Calculated properties

crystal, symmetry, method, remark, result, experimental value
Sr6Co(CN2)2N3, P21212, DFT-r2SCAN, -, gap slope with pressure -24.0 meV/GPa; computed gap slope with log volume 1.50 eV; computed least direct gap slope with log volume 1.50 eV; log moment slope with log volume 0.05; hydrostatic bulk modulus 62.6 GPa, -
SnMgAg2Te4, I-42m, r2SCAN+rVV10, -, gap slope with pressure 37.2 meV/GPa; computed gap slope with log volume -1.60 eV; computed least direct gap slope with log volume -1.60 eV; hydrostatic bulk modulus 42.9 GPa, -
HgH4TeO6, Pna2_1, r2SCAN+rVV10, -, gap slope with pressure 14.8 meV/GPa; computed gap slope with log volume -0.70 eV; computed least direct gap slope with log volume -0.56 eV; hydrostatic bulk modulus 47.4 GPa, -
Ta2O5, C2/m, DFT-r2SCAN, -, gap slope with pressure -110 meV/GPa; computed gap slope with log volume 1.94 eV; computed least direct gap slope with log volume 2.03 eV; hydrostatic bulk modulus 17.7 GPa, -
YAGG (Al2Ga3Y3O12), -, DFT-r2SCAN, -, gap slope with pressure 31.8 meV/GPa; computed gap slope with log volume -5.72 eV; computed least direct gap slope with log volume -5.72 eV; hydrostatic bulk modulus 180 GPa, -
Li6NBr3, Fm-3m, DFT-r2SCAN, -, gap slope with pressure 98.9 meV/GPa; computed gap slope with log volume -2.64 eV; computed least direct gap slope with log volume -2.87 eV; hydrostatic bulk modulus 26.7 GPa, -
V2CoAg2S6, C2/m, DFT-r2SCAN, -, gap slope with pressure 25.4 meV/GPa; computed gap slope with log volume -1.40 eV; log moment slope with log volume 0.32; hydrostatic bulk modulus 55.2 GPa, -
V2Mg3O8, Cmce, DFT-r2SCAN, -, gap slope with pressure 14.6 meV/GPa; computed gap slope with log volume -1.75 eV; computed least direct gap slope with log volume -1.83 eV; hydrostatic bulk modulus 120 GPa, -
In2CuAsTe2, I-4m2, r2SCAN+rVV10, -, gap slope with pressure 70.5 meV/GPa; computed gap slope with log volume -3.84 eV; computed least direct gap slope with log volume -3.84 eV; hydrostatic bulk modulus 54.5 GPa, -
SnPdF6, P-31c, DFT-r2SCAN, -, gap slope with pressure 21.3 meV/GPa; computed gap slope with log volume -0.87 eV; computed least direct gap slope with log volume -1.15 eV; log moment slope with log volume -0.07; hydrostatic bulk modulus 40.7 GPa, -
Bi3Ba4F17, P1, DFT-r2SCAN, -, gap slope with pressure -14.1 meV/GPa; computed gap slope with log volume 0.99 eV; computed least direct gap slope with log volume 1.00 eV; hydrostatic bulk modulus 70.4 GPa, -
Al2O3, Pna21, DFT-r2SCAN, -, gap slope with pressure 43.5 meV/GPa; computed gap slope with log volume -9.69 eV; computed least direct gap slope with log volume -9.69 eV; hydrostatic bulk modulus 222 GPa, "Al2O3 (phase not stated): bulk modulus 254.4 GPa (298 K, crystalline)"
PdBi4O7, C2/m, DFT-r2SCAN, -, gap slope with pressure -10.1 meV/GPa; computed gap slope with log volume 1.08 eV; computed least direct gap slope with log volume 0.17 eV; hydrostatic bulk modulus 107 GPa, -
C15H16O4S, P-1, r2SCAN+rVV10, -, gap slope with pressure -68.2 meV/GPa; computed gap slope with log volume 0.74 eV; computed least direct gap slope with log volume 0.65 eV; hydrostatic bulk modulus 10.9 GPa, -
SmAsTe, Pnma, r2SCAN+rVV10, 4f levels left out, gap slope with pressure -1.8 meV/GPa; computed gap slope with log volume 0.12 eV; computed least direct gap slope with log volume -0.39 eV; hydrostatic bulk modulus 70.3 GPa, -
V2CoMg2O8, Cmce, r2SCAN+U, -, gap slope with pressure -13.2 meV/GPa; computed gap slope with log volume 1.63 eV; computed least direct gap slope with log volume 1.45 eV; log moment slope with log volume -0.03; hydrostatic bulk modulus 124 GPa, -
Rb3ZnNi2F9, P-3m1, r2SCAN+U, -, gap slope with pressure 11.0 meV/GPa; computed gap slope with log volume -0.93 eV; computed least direct gap slope with log volume -0.88 eV; log moment slope with log volume 0.02; hydrostatic bulk modulus 84.9 GPa, -
Fe2SrOS2, Pmmn, DFT-r2SCAN, -, gap slope with pressure -22.2 meV/GPa; computed gap slope with log volume 1.34 eV; computed least direct gap slope with log volume 1.30 eV; log moment slope with log volume 0.27; hydrostatic bulk modulus 60.2 GPa, -
K4MnMo3O12, P-1, r2SCAN+U, -, gap slope with pressure -112 meV/GPa; computed gap slope with log volume 2.85 eV; computed least direct gap slope with log volume 2.89 eV; log moment slope with log volume 0.02; hydrostatic bulk modulus 25.5 GPa, -
Sr3Sc2O5Br2, I4/mmm, r2SCAN+rVV10, -, gap slope with pressure 17.5 meV/GPa; computed gap slope with log volume -0.94 eV; computed least direct gap slope with log volume -0.36 eV; hydrostatic bulk modulus 53.3 GPa, -
Al4Gd4O11, Pm, DFT-r2SCAN, -, gap slope with pressure 6.1 meV/GPa; computed gap slope with log volume -1.10 eV; computed least direct gap slope with log volume -1.04 eV; log moment slope with log volume 0.02; hydrostatic bulk modulus 180 GPa, -
Sn2Al2S5, Pna2_1, DFT-r2SCAN, -, gap slope with pressure -116 meV/GPa; computed gap slope with log volume 3.06 eV; computed least direct gap slope with log volume 3.57 eV; hydrostatic bulk modulus 26.3 GPa, -
RbAgSe, P63/mmc, r2SCAN+rVV10, -, gap slope with pressure 63.8 meV/GPa; computed gap slope with log volume -1.88 eV; computed least direct gap slope with log volume -1.88 eV; hydrostatic bulk modulus 29.5 GPa, -
C16H18N2O, P-1, r2SCAN+rVV10, -, gap slope with pressure -137 meV/GPa; computed gap slope with log volume 1.32 eV; computed least direct gap slope with log volume 1.32 eV; hydrostatic bulk modulus 9.6 GPa, -